First-principles data

Formula & Symmetry & Method & Result \\
\hline
Sc$_5$Ir$_6$In intermetallic & Immm & DFT-r2SCAN & bulk modulus 184 GPa \\
palladium gold hydride Pd$_5$AuH$_4$ & C2/m & DFT-r2SCAN & permittivity at 633 nm (ε1) -6.3; permittivity at 633 nm (ε2) 17 \\